Computed values

According to LDA, a B dopant on a Si site (site 1 of 2) in ordered Sn0.25Si0.75O2 (space group C2/m) (1 in every 9 substituted) has a unit-cell edge length a of 8.584 angstrom, a length of lattice vector b of 5.627 angstrom, a length of lattice vector c of 4.317 angstrom, a mean dopant-site bond length (CN = 6) of 1.842 angstrom and a per-atom volume change ΔV/V_0 of 0.135 %.
According to HSE06, ordered Ge0.4Si0.6(1 0 0) surface (space group C2/m) (9.8 Å film with H-terminated surfaces) has a CBM depth below vacuum of 3.27 eV.
According to revPBE, ordered Zr0.5Hf0.5O2(1 0 0) surface (space group I-4m2) (film 6.0 angstroms in thickness) has a calculated E_g^dir of 3.882 eV.
At the revPBE level, ordered TiSi0.5Ge0.5 (space group P-6m2) shows a mean Fermi velocity ⟨v_F⟩ of 3.141 10⁵ m/s.
At the PBEsol level, nickel tungstate(0 0 1) surface (space group P2/c) (film 7.4 angstroms in thickness) shows a CBM depth below vacuum of 5.98 eV.
According to PBE, trinickel silicide (space group P4/mmm) (ε_biaxial = +2%, strain plane (001)) has an electronic density of states near the Fermi level (within about 0.4 eV) of 0.531 states/eV per atom.
According to r²SCAN, ordered InP0.5Sb0.5(11-20) surface (space group P3m1) (film 8.7 angstroms in thickness) has a CBM depth below vacuum of 3.75 eV.
At the r²SCAN level, bcc tantalum(1 1 0) surface (film 9.3 angstroms in thickness) shows an electronic density of states near the Fermi level (within about 0.2 eV) of 1.228 states/eV per atom.
According to PBEsol, ordered W0.5Mo0.5Si2(1 0 0) surface (space group C2/m) (film 11.7 angstroms in thickness) has a surface energy σ of 2.73 J/m².
According to r²SCAN, the (0 1 0) surface plane of CdHg4ZnSe6 (cadmium mercury zinc selenide) (space group Cm) (film 6.4 angstroms in thickness) (remark: doubtful: it includes the strain energy of another functional's geometry) has a surface energy σ of 0.23 J/m².
According to LDA, a Sn dopant on a Ge site in ordered Si0.875Ge0.125 (space group P-43m) (1 in every 4 substituted) has an energy of substitution of 0.47 eV.
According to PBEsol, the (0 1 0) surface plane of Ba2LaNbO6 (barium lanthanum niobium oxide) (space group C2/m) (film 12.1 angstroms in thickness) has a CBM depth below vacuum of 2.37 eV.